When tetragonal FeBeSi (space group No. 129) is calculated with r2SCAN, the B$_{0}$ is 200 GPa.
When tetragonal GdCoIn$_{5}$ (space group No. 123) is calculated with r2SCAN, the B$_{0}$ is 75 GPa.